reaction Ru(MeCp)* + O* → Ru* + cyclo[C(CH3)(O)CHCHCHCH]* on Ru(0001) by r2SCAN+rVV10//rev-vdW-DF2 (remark: the same calculation in rev-vdW-DF2 missed its lab check; only an estimate, as no saddle converged) -> activation energy relative to the separately adsorbed reactants 1.73 eV
the reaction Mo(C6H6)2* + O* → Mo(C6H6)* + cyclo[CH(O)CHCHCHCHCH]* on Mo(110) precovered with 9.1 O per nm², 1.75 nm² cell by rev-vdW-DF2 (remark: this method missed its lab check on clean surfaces' barriers; the barrier may be far too high, as the path may not begin at the reactant's lowest pose; a lower path, on which other bonds change too, may exist; DFT didn't follow the whole path) -> activation energy relative to the separately adsorbed reactants 1.52 eV
surface step Rh(CH3)(CO)2* + H* → Rh(CO)2* + CH4* on the (211) face of rhodium by r2SCAN+rVV10//rev-vdW-DF2 (remark: the same calculation in rev-vdW-DF2 missed its lab check; the slab's lower magnetic state isn't used) -> activation energy relative to the separately adsorbed reactants 0.86 eV
reaction Co(Me-amd)* + H* → Co* + HMe-amd* on Co(0001), HMe-amd: N,N'-dimethylacetamidine, Me-amd: N,N'-dimethylacetamidinate by optB88-vdW//rev-vdW-DF2 (remark: the same calculation in rev-vdW-DF2 missed its lab check; the saddle is only one stage's, and another may be higher; DFT didn't follow the whole path) -> activation energy relative to the separately adsorbed reactants 1.70 eV
IrCl(CO)3(a) + AlH2(a) → Ir(CO)3(a) + AlH2Cl(a) on an Ir(111) surface by optB88-vdW//rev-vdW-DF2 (remark: the same calculation in rev-vdW-DF2 missed its lab check; a bond is so stretched that an adsorbate may be little more than its pieces) -> activation energy relative to the separately adsorbed reactants 0.28 eV
elementary step HI* + O* → OH* + I* on tetragonal MoSi2(112) with Si termination by rev-vdW-DF2 (remark: this method missed its lab check; the surface itself rearranges; the top lies below the separated reactants or products) -> activation energy relative to the separately adsorbed reactants -0.02 eV